Calculated properties

Compound & Space group & System & Functional & Remark & Work function [eV] \\
\hline
Fe2CoNi3(010) surface & Cmmm & 15.7 Å film & r2SCAN+rVV10 & - & 4.80 \\
LuAgSn(10-10) surface & P6_3mc & 8.0 Å film & HSE06 & - & 4.42 \\
NiAgF2 & R-3m & (11-20) surface, 7.3 Å film & HISS & doubtful: this k-mesh is coarse for a metal & 3.07 \\
TiTaNbIr & F-43m & (110) surface, 6.7 Å film & BLYP & - & 4.05 \\
Ag8Cu(001) surface & P-1 & 18.3 Å film & PBEsol & - & 4.23 \\
MgScRhZn(110) surface & F-43m & 6.8 Å film & r2SCAN & - & 3.95 \\
Ag2CrBr6 & R-3 & two-dimensional (2D) nanosheet, 1 layer & MGGAC & - & 6.84 \\
K2N2Cl(010) surface & C2/m & 12.6 Å film & LDA & - & 2.07 \\
AuCu4(110) surface & I4/m & 4.1 Å film & HSE06 & - & 4.14 \\
ZrMo4 & - & (100) thin film, about 7 Å thick ({210} on the underlying cubic axes), with W for the outermost Mo & r2SCAN & - & 4.49 \\
YbIr & - & (110) film, about 12 Å thick, with Co for the outermost Ir & r2SCAN+SOC & doubtful & 2.60 \\
WPt5(100) surface & Cmmm & 7.8 Å film & PBEsol & - & 5.44 \\
TiPt2Al4 & R-3m & (10-11) surface, 10.9 Å film & MVS & - & 4.50 \\
Sc2PdSi2 & - & (100) film, about 13 Å thick (on the ordered crystal's own axes) & r2SCAN & - & 3.66 \\
Sr2Pd4As3(100) surface & I-4m2 & 6.4 Å film & PBEsol & - & 3.87 \\
CaPdCd(100) surface & Pnma & 10.8 Å film & r2SCAN & - & 3.97 \\
cobalt distannide(100) surface & I4/mcm & 12.6 Å film & r2SCAN & - & 4.37 \\
La2Pd2Au3(001) surface & C2/m & 13.4 Å film & SOGGA & - & 4.39 \\
CaIn2Ir4Ge4 & - & (001) thin film, about 13 Å thick (on the ordered crystal's own axes), with Pb for the outermost Ge & HSE06 & - & 4.32 \\
Sc4PtCu2Al(11-20) surface & R-3m & 4.6 Å film & PBEsol & - & 3.44 \\
Mg3Y3Rh2Zn(10-10) surface & P-62m & 19.2 Å film & r2SCAN+D3(BJ) & - & 3.11 \\
La2NiS(001) surface & Cmcm & 4.1 Å film & HISS & - & 2.50 \\
YbPdBi(110) surface & F-43m & 4.7 Å film & HSE06 & - & 3.66 \\
rhombohedral Ni3Se2 & R32 & (0001) surface, 14.2 Å film & r2SCAN & - & 5.27 \\
ordered Zr0.5Ti0.5B2(11-20) surface & P6/mmm & 4.6 Å film & r2SCAN+D3(BJ) & - & 4.21 \\
Bi3TeSe3(010) surface & P2_1/m & 6.1 Å film & r2SCAN & - & 4.56 \\
BaRh2Zn(11-20) surface & R3m & 8.7 Å film & r2SCAN & - & 3.18 \\
MgMnCu2S4(100) surface & I-42m & 13.3 Å film & PBEsol & - & 5.13 \\
Mg3PtAu2(110) surface & P4/mmm & 9.0 Å film & HSE12s & - & 4.10 \\
Sr2YS3 & P-3m1 & (10-10) surface, 10.5 Å film & PBEsol & - & 3.13 \\
Y2Zn2Al & - & (100) thin film, about 10 Å thick (on the ordered crystal's own axes), with Gd for the outermost Y & r2SCAN & - & 2.85 \\
Ra2AuO3(001) surface & Immm & 6.7 Å film & PBEsol & - & 1.53 \\